Computed values

Compound  Space group  Case  Functional  Remark  Result
CrC  Cmcm  -  PBEsol+DMFT  -  long-time d-shell moment in the paramagnet (maximum over sites) 0.160 Bohr magnetons; largest instantaneous d-shell magnetic moment 1.827 Bohr magnetons; quasiparticle mass renormalisation 1.189
monoclinic K₂CuF₂Br₂  C2/m  -  PBEsol+DMFT  -  long-time d-shell moment in the paramagnet (maximum over sites) 0.916 Bohr magnetons; largest instantaneous d-shell magnetic moment 0.961 Bohr magnetons
tetragonal RhZn₂In  I-4m2  -  PBEsol+DMFT  -  long-time d-shell moment in the paramagnet (maximum over sites) 0.031 Bohr magnetons; largest instantaneous d-shell magnetic moment 1.071 Bohr magnetons; quasiparticle mass renormalisation 1.061
rhombohedral WNi₃  R-3m  -  PBEsol+DMFT  -  long-time d-shell moment in the paramagnet (maximum over sites) 0.142 Bohr magnetons; largest instantaneous d-shell magnetic moment 1.067 Bohr magnetons; quasiparticle mass renormalisation 1.220
IrRu  I41/amd  -  PBEsol+DMFT  -  long-time d-shell moment in the paramagnet (maximum over sites) 0.118 Bohr magnetons; largest instantaneous d-shell magnetic moment 1.574 Bohr magnetons; quasiparticle mass renormalisation 1.116
YZrPtPd  F-43m  -  PBEsol+DMFT  -  long-time d-shell moment in the paramagnet (maximum over sites) 0.000 Bohr magnetons; largest instantaneous d-shell magnetic moment 0.759 Bohr magnetons; quasiparticle mass renormalisation 1.004
hexagonal TiAs  P-6m2  -2% isotropic strain within the (0001) plane  PBEsol+DMFT  -  long-time d-shell moment in the paramagnet (maximum over sites) 0.313 Bohr magnetons; largest instantaneous d-shell magnetic moment 1.629 Bohr magnetons; quasiparticle mass renormalisation 1.268
rhombohedral Li₃MoO₃F₃  R3  at 6 gigapascals  PBEsol+DMFT  -  long-time d-shell moment in the paramagnet (maximum over sites) 0.017 Bohr magnetons; largest instantaneous d-shell magnetic moment 1.536 Bohr magnetons
hexagonal V₄GeSiN₂  P-6m2  -  PBEsol+DMFT  -  long-time d-shell moment in the paramagnet (maximum over sites) 0.316 Bohr magnetons; largest instantaneous d-shell magnetic moment 1.843 Bohr magnetons; quasiparticle mass renormalisation 1.325
cubic MnAl  Pm-3m  +0.8% isotropic strain within the (110) plane  PBEsol+DMFT  -  long-time d-shell moment in the paramagnet (maximum over sites) 2.555 Bohr magnetons; largest instantaneous d-shell magnetic moment 2.962 Bohr magnetons
tetragonal Ti₃MnFe₂  P4/mmm  at 8 gigapascals  PBEsol+DMFT  -  long-time d-shell moment in the paramagnet (maximum over sites) 0.395 Bohr magnetons; largest instantaneous d-shell magnetic moment 1.891 Bohr magnetons; quasiparticle mass renormalisation 1.379
tetragonal NiAgIn₄  P4/mmm  -  PBEsol+DMFT  -  long-time d-shell moment in the paramagnet (maximum over sites) 0.046 Bohr magnetons; largest instantaneous d-shell magnetic moment 0.954 Bohr magnetons; quasiparticle mass renormalisation 1.083
YTiB4  Pmma  2 + 2 superlattice  PBEsol+DMFT  -  long-time d-shell moment in the paramagnet (maximum over sites) 0.014 Bohr magnetons; largest instantaneous d-shell magnetic moment 1.544 Bohr magnetons; quasiparticle mass renormalisation 1.050
L21 MnFe₂Ga  Fm-3m  -  PBEsol+DMFT  not the ground state  long-time d-shell moment in the paramagnet (maximum over sites) 2.902 Bohr magnetons; largest instantaneous d-shell magnetic moment 3.217 Bohr magnetons
cubic CoAl  P2₁3  -  PBEsol+DMFT  -  long-time d-shell moment in the paramagnet (maximum over sites) 0.212 Bohr magnetons; largest instantaneous d-shell magnetic moment 1.350 Bohr magnetons
trigonal NaRhSe₂  P-3m1  -  PBEsol+DMFT  -  long-time d-shell moment in the paramagnet (maximum over sites) 0.042 Bohr magnetons; largest instantaneous d-shell magnetic moment 1.166 Bohr magnetons
monoclinic ZrTiPSe₂  P2/m  -  PBEsol+DMFT  -  long-time d-shell moment in the paramagnet (maximum over sites) 0.116 Bohr magnetons; largest instantaneous d-shell magnetic moment 1.553 Bohr magnetons; quasiparticle mass renormalisation 1.094
WMoAl2  Pm  on the lattice of WMoNi2  PBEsol+DMFT  -  long-time d-shell moment in the paramagnet (maximum over sites) 0.039 Bohr magnetons; largest instantaneous d-shell magnetic moment 1.698 Bohr magnetons; quasiparticle mass renormalisation 1.040
Fe2CoNi3  P2/m  -  PBEsol+DMFT  -  long-time d-shell moment in the paramagnet (maximum over sites) 2.324 Bohr magnetons; largest instantaneous d-shell magnetic moment 2.636 Bohr magnetons
cubic ZrCoZnIn  F-43m  -  PBEsol+DMFT  -  long-time d-shell moment in the paramagnet (maximum over sites) 0.290 Bohr magnetons; largest instantaneous d-shell magnetic moment 1.447 Bohr magnetons
orthorhombic ScRhAgAu  Pmmm  -  PBEsol+DMFT  -  long-time d-shell moment in the paramagnet (maximum over sites) 0.000 Bohr magnetons; largest instantaneous d-shell magnetic moment 1.139 Bohr magnetons; quasiparticle mass renormalisation 1.014
tetragonal V₄RhAu₃  I4/mmm  with the lattice vectors of Ta₄RhAu₃  PBEsol+DMFT  -  long-time d-shell moment in the paramagnet (maximum over sites) 1.397 Bohr magnetons; largest instantaneous d-shell magnetic moment 2.398 Bohr magnetons; quasiparticle mass renormalisation 2.506
Hf4CoAg  P4/mmm  -  PBEsol+DMFT  -  long-time d-shell moment in the paramagnet (maximum over sites) 0.535 Bohr magnetons; largest instantaneous d-shell magnetic moment 1.508 Bohr magnetons; quasiparticle mass renormalisation 1.505
rhombohedral CoPt₂Al₄  R-3m  -1.2% isotropic strain within the (0001) plane  PBEsol+DMFT  -  long-time d-shell moment in the paramagnet (maximum over sites) 0.064 Bohr magnetons; largest instantaneous d-shell magnetic moment 1.347 Bohr magnetons; quasiparticle mass renormalisation 1.120